Computed values

Calculations on monoclinic Be3Mg2CdSe6 in C2 with HSE06 (remark: doubtful: it includes the strain energy of another functional's geometry) yield an alloy formation enthalpy from the P-4m2 parent compounds BeMgSe2 and BeCdSe2 of -0.690 meV atom⁻¹.